First-principles data

Crystal; Case; Functional; Remark; Result
gas-phase reaction In(NH2)2F + NH3 → In(NH2)3 + HF; -; collision-limit rate theory on r2SCAN-D4//ωB97X-D3(BJ); "the same calculation in ωB97M-V missed its lab check on rates; no saddle was found, and the real rate may be far lower"; "log10 of an upper bound on the rate constant in cm³ molecule⁻¹ s⁻¹ (100 °C, high-pressure limit) -19.5; log10 of an upper bound on the rate constant in cm³ molecule⁻¹ s⁻¹ (200 °C, high-pressure limit) -17.3; log10 of an upper bound on the rate constant in cm³ molecule⁻¹ s⁻¹ (300 °C, high-pressure limit) -15.9; log10 of an upper bound on the rate constant in cm³ molecule⁻¹ s⁻¹ (400 °C, high-pressure limit) -14.9"
bare Cu2O(111); reaction Cu* + BBr3(g) → [1 B in Cu's place, with 2 Br adsorbed]* + CuBr(g) at a top Cu atom (originally bonded to 1 O), 1.24 nm² cell; r2SCAN+rVV10; "not checked against measurements; another spin state is close in energy; its electronic state is in doubt"; reaction energy of the conversion -2.77 eV
(0001) surface of InN, hydrogen-terminated away from the reaction site; reaction OH* + H* → H2O(g) (recombinative desorption) at two neighbouring top atoms (In-OH and In-H), H adatoms at 0.75 per surface atom, 1.30 nm² cell; HSE06-D3(BJ)//r2SCAN+rVV10; "r2SCAN+rVV10 missed its lab check on barriers; a structure isn't fully relaxed; its electronic state is in doubt; the surface rearranged as it relaxed"; reverse barrier (from the adsorbed products) 0.88 eV
abstraction saddle point of the gas-phase reaction SiCl4 + GeH3 → SiCl3 + GeH3Cl; doublet pathway; ωB97X-D3(BJ); -; "Si-Cl distance (breaking bond) 2.37 Å; Si-Cl Mayer bond order (breaking bond) 0.67; Ge-Cl distance (forming bond) 2.39 Å; Ge-Cl Mayer bond order (forming bond) 0.60"